Simulation summary

Task: estimate the HSE06 on r²SCAN geometries result for an In atom (bonded to 6 O at 2.11 to 2.32 Å) in amorphous InZnO_x (In/Zn = 2/1) (melt-quench model no. 4, without defects) (remark: such values missed their lab check, which had only other elements; a learned potential made the glass).
Answer: C_Q(¹¹⁵In) -196 MHz

Task: estimate the ωB97M-V/SMD//B3LYP-D4 result for the aqueous cleavage of the Ti-O bond of Ti(OH)3-OTi(OH)3 (a cluster model of TiO2) by two HF (3 further explicit waters, etchant at 1 mol/L, its parts already together, a path on which the metal first binds the new group) (remark: this method missed its lab check; includes the metal's uptake of water; the metal may hold too few waters; forms with a further bridge, which can be much lower, were left out).
Answer: Gibbs free energy of the reactant complex relative to the separated reactants at 25 °C -19.3 kJ mol⁻¹, Gibbs energy of activation Δ‡G for TS1 measured from the isolated reactants (formation of the Ti-F bond, 25 °C) -8.2 kJ mol⁻¹, Gibbs free energy at 25 °C of intermediate Int1 (after the metal binds a new ligand other than water, before bond cleavage) referenced to the infinitely separated reactants -49.2 kJ mol⁻¹, ΔG‡(TS2) with respect to the separated reactants for Ti–F bond formation at 25 °C -30.0 kJ mol⁻¹, Gibbs free energy of the second intermediate (bond intact, new non-water ligand on the metal) relative to the separated reactants at 25 °C -89.8 kJ mol⁻¹ and TS3 free energy vs. free reactants (Ti-O bond rupture, 25 °C) -43.4 kJ mol⁻¹

Q: What does hybrid DFT (HSE06) give for an O vacancy with added 2 H near the interface of SiO2 on Si(001) (model 3) (0.3 Å into the Si from interface 1) (remark: one site in one model)?
A: The net spin moment of the cell at charge +2 is 0.00 μ_B.

Task: estimate the rev-vdW-DF2 result for AlI₃ on the Al/Rh-terminated (110) surface of RhAl at an initial Cl coverage of 5.9 atoms nm⁻² (A = 1.01 nm²) (remark: this method missed its lab check on clean surfaces; an adsorbate has partly split; a ligand has nearly left the adsorbed molecule).
Answer: adsorption energy E_ads (negative = bound) -2.01 eV